Calculated properties

Crystal & System & Method & Remark & Minimum energy thermochemically required for the reaction at 0 K [eV] \\
\hline
gas-phase electron-impact dissociative ionization e + SOF$_2$ → SOF⁺ + F + 2e & - & B2GP-PLYP-D3(BJ)//ωB97X-D3(BJ) & not checked against measurements & 13.68 \\
formation of the CaF⁺/F⁻ ion pair in electron collisions with free CaF$_2$ molecules & - & CCSD(T)//ωB97X-D3(BJ) & not checked against measurements & 8.54 \\
gas-phase dissociative electron attachment e⁻ + HNEt2 → CH3CH2NHCH2CH2 + H⁻ & parent molecule: diethylamine & B2GP-PLYP-D3(BJ)//ωB97X-D3(BJ) & not checked against measurements & 3.71 \\
the gas-phase dissociative electron attachment e⁻ + Hf(EtCp)(NMe2)3 → Hf(EtCp)(NMe2)2⁻ + NMe2 & - & B2GP-PLYP-D3(BJ)//ωB97X-D3(BJ) & not checked against measurements & 3.78 \\
gas-phase reaction e + BaCl$_2$ → BaCl + Cl⁺ + 2e & - & CCSD(T)//ωB97X-D3(BJ) & not checked against measurements & 17.84 \\
the gas-phase dissociative ionization e⁻ + RuCpCl(CO) → RuCl(CO)⁺ + Cp + 2 e⁻ & - & B2GP-PLYP-D3(BJ)//ωB97X-D3(BJ) & not checked against measurements & 13.06 \\
electron-attachment-induced fragmentation of vapor-phase CrI$_2$ into CrI⁻ and neutral I & - & ωB97M-V//ωB97X-D3(BJ) & not checked against measurements; a ground state's spin is unsure & 1.05 \\
dissociative electron attachment to gas-phase C$_2$F$_5$ producing CF$_3$⁻ and CF$_2$ & parent molecule: pentafluoroethyl radical & ωB97M-V//ωB97X-D3(BJ) & not checked against measurements & 0.54 \\
gas-phase reaction e + S(O)H$_2$ → H$_2$S + O⁺ + 2e & - & PBE0-D3(BJ)//ωB97X-D3(BJ) & not checked against measurements & 16.62 \\
gas-phase ion-pair formation e⁻ + TaF4(NHMe) → TaF3(NHMe)⁺ + F⁻ + e⁻ & - & ωB97M-V//ωB97X-D3(BJ) & not checked against measurements & 9.43 \\
gas-phase reaction e + InCl$_2$(OSiH$_3$) → InCl(OSiH$_3$) + Cl⁺ + 2e & - & PBE0-D3(BJ)//ωB97X-D3(BJ) & not checked against measurements & 16.58 \\
gas-phase electron-impact dissociative ionization e + SiH$_2$F → SiH$_2$⁺ + F + 2e & - & r2SCAN-D4//ωB97X-D3(BJ) & not checked against measurements & 14.54 \\